DFT results

## Ba2Cd6Ge3 (P-62m)
DFT-r2SCAN results
bulk elastic modulus: 49 GPa

## LaAsP (P21/c)
r2SCAN+rVV10 results
bulk elastic modulus: 72 GPa

## Al3B6Co20 (Fm-3m, No. 225)
DFT-r2SCAN results
bulk elastic modulus: 213 GPa

## Au2F8Th (P-1, No. 2)
r2SCAN+rVV10 results
bulk elastic modulus: 31 GPa

## Ni
DFT-r2SCAN results
bulk elastic modulus: 220 GPa
observed: bulk modulus 186 GPa (isothermal)

## C54 Ge2Ti
DFT-PBEsol results
bulk elastic modulus: 126 GPa

## Cu3Pt2 (R-3m, No. 166)
DFT-r2SCAN results
bulk elastic modulus: 207 GPa

## KScO2 (R-3m)
DFT-r2SCAN results
bulk elastic modulus: 109 GPa

## ordered Sb2Te1.5Se1.5 (R3m, No. 160)
r2SCAN+D4 results
bulk elastic modulus: 30 GPa

## CaMg4O2(AsO4)2 (P-1), no spin
r2SCAN+U results
bulk elastic modulus: 62 GPa

## Mn7O20Sr7 (P2/m, No. 10)
r2SCAN+U results
bulk elastic modulus: 163 GPa

## As2Se3 (R-3m, No. 166)
r2SCAN+D4 results
bulk elastic modulus: 38 GPa
observed: As2Se3 (amorphous): bulk modulus 14.37 GPa (298 K, adiabatic)

## Pt7Sb (Fm-3m, No. 225)
DFT-r2SCAN results
bulk elastic modulus: 239 GPa

## B3FeRh6 (Cm, No. 8)
DFT-r2SCAN results
bulk elastic modulus: 245 GPa

## S3Se2Y6 (C2/m, No. 12)
r2SCAN+rVV10 results
bulk elastic modulus: 84 GPa

## LuPdGa2 (Cmcm)
DFT-r2SCAN results
bulk elastic modulus: 114 GPa

## MnCoB3 (Cmcm)
DFT-r2SCAN results
bulk elastic modulus: 247 GPa

## Ag5Cl7 (P-1, No. 2)
r2SCAN+rVV10 results
bulk elastic modulus: 36 GPa

## Sr2NiWO6 (I4/m)
DFT-r2SCAN results
bulk elastic modulus: 155 GPa

## SrNi6Ge4 (P-6m2)
DFT-r2SCAN results
bulk elastic modulus: 144 GPa

## Ge2Mn6Sn4Tb (P6/mmm, No. 191)
DFT-r2SCAN results
bulk elastic modulus: 66 GPa

## Bi3VO7 (P-1)
r2SCAN+rVV10 results
bulk elastic modulus: 45 GPa

## SbScTe3 (R3m, No. 160)
r2SCAN+rVV10 results
bulk elastic modulus: 33 GPa

## CuCd2AlS4 (I-4)
DFT-r2SCAN results
bulk elastic modulus: 72 GPa

## Ti2GaGe3 (Amm2)
DFT-r2SCAN results
bulk elastic modulus: 119 GPa

## CGaSc2 MAX phase
DFT-r2SCAN results
bulk elastic modulus: 93 GPa

## Ge4Hf4Nb (Pnma, No. 62)
DFT-r2SCAN results
bulk elastic modulus: 150 GPa

## Zn2Sn3O8 (P4332)
DFT-r2SCAN results
bulk elastic modulus: 115 GPa

## K2NiF4-type Ba2O4Zr
DFT-r2SCAN results
bulk elastic modulus: 117 GPa

## TlPr3O6 (Cmc21)
DFT-r2SCAN results
bulk elastic modulus: 123 GPa

## Ga3Li2Ni7 (Fmmm, No. 69)
DFT-r2SCAN results
bulk elastic modulus: 156 GPa

## Fe2Li6O7 (P-1, No. 2)
r2SCAN+U results
bulk elastic modulus: 89 GPa